DFT results

* film of tetragonal Bi2O2Se(103) on tetragonal AgLaOS(001): r²SCAN+rVV10 with HSE06 band edges (remark: this method missed its lab check) conduction band offset of Bi2O2Se with respect to AgLaOS -2.36 eV
* Ca2Ni2Ir (space group C2/c), 193Ir Mössbauer spectrum: DFT (r2SCAN) ΔE_Q(Ir) -1.61 mm/s, V_zz at the Ir nucleus -10.3 ×10²¹ V/m², asymmetry parameter η of the Ir EFG tensor 0.36
* monoclinic SrAl2O4, Ti substitutional on Al (Ti(Al)), site 2a at 0.27 0.65 0.2, in the growth that favours it most: r²SCAN with HSE06 band edges formation energy E_f of the defect with charge 0 for a Fermi level at the top of the valence band 1.44 eV
* Au3SnP7 (space group P21/m), electrons: r²SCAN with spin–orbit coupling (remark: The undoped crystal's own electrons and holes change the coefficient by 10 μV/K or more up to 10¹⁸ per cm³ at 300 K, up to 10¹⁹ at 600 K and up to 10²⁰ at 900 K, and the second set's often at heavier doping and lower temperature too. Those values hang on the gap, and on giving electrons and holes the same relaxation time. r2SCAN usually makes a gap too narrow. HSE06 gives these bands a gap of 0.47 eV) (PF/τ)_max (300 K) 6.3 ×10¹⁰ W/(m K² s), (PF/τ)_max (600 K) 19 ×10¹⁰ W/(m K² s), (PF/τ)_max (900 K) 34 ×10¹⁰ W/(m K² s)
* IrSi64 (space group R-3m): DFT (r2SCAN) V_zz at the Ir nucleus 35.1 ×10²¹ V/m², asymmetry parameter η of the Ir EFG tensor 0.00, magnitude of e²qQ/h at the Ir site 692 MHz, maximum iridium nuclear quadrupole resonance (NQR) frequency 346 MHz
* HgGa4P4Se (space group R3m): DFT (r2SCAN) V_zz at the Hg nucleus -30.9 ×10²¹ V/m², asymmetry parameter η of the Hg EFG tensor 0.00, magnitude of e²qQ/h at the Hg site 289 MHz, maximum mercury nuclear quadrupole resonance (NQR) frequency 145 MHz
* La3Ir3Sb4 (space group I-43d): DFT (r2SCAN) V_zz at the Ir nucleus -5.95 ×10²¹ V/m², asymmetry parameter η of the Ir EFG tensor 0.00
* FePdAl2 (space group P4/mmm): DFT (r2SCAN) min. magnon speed 140 km s⁻¹